First-principles data

At the rev-vdW-DF2 level, the reaction Ta(N(CH3)2)3* → Ta(N(CH3)2)2* + N(CH3)2* on N-terminated ε-TaN(10-11) shows a Ta-N distance in the transition state (breaking bond) of 2.78 Å, a magnitude of the transition state's imaginary frequency (rigid slab) of 118 cm-1, a net Bader charge on the adsorbate in the transition state of 0.26 e and a zero-point correction to the forward barrier of -0.03 eV.